formula  space group  case  method  remark  result
ferroelectric orthorhombic HfO₂  -  (Mg_Hf + Ti_Hf) complex, charge -1, spin 1/2, about C1 symmetry, nucleus: Ti with 7 O at 1.78 to 2.52 Å, part of the defect, 3.53 Å from the atom with the most spin  HSE06  not checked against measurements; this charge is never the stable one; the electron may be partly the host's own; the sign means little, as η is near 1  CQ(⁴⁷Ti) -36.4 MHz; EFG asymmetry (Vxx − Vyy)/Vzz 0.90
β-Si₃N₄  P6₃/m  (Al_Si + Ti_Si) complex, charge 0, spin 1/2, about C1 symmetry, nucleus: Ti with 4 N at 1.83 to 1.89 Å, part of the defect, 4.48 Å from the atom with the most spin  DD-PBE0 on HSE06 geometries  not checked against measurements  CQ(⁴⁷Ti) -22.4 MHz
tetragonal SrTiO₃  I4/mcm  Au_Ti center, charge -2, spin 1/2, about C1 symmetry, nucleus: Ti with 6 O at 1.81 to 2.03 Å, 3.92 Å from the atom with the most spin  PBEsol on HSE06 geometries  not checked against measurements; this charge is never the stable one; some of the distortion may be the host's own  CQ(⁴⁷Ti) -18.4 MHz
wurtzite AlN  P63mc  Ti on Al's site next to Y on Al's site, charge -1, spin 1, about Cs symmetry, nucleus: Ti with 5 N at 2.04 to 2.69 Å, part of the defect and with the most spin  PBEsol on HSE06 geometries  not checked against measurements  CQ(⁴⁷Ti) 5.06 MHz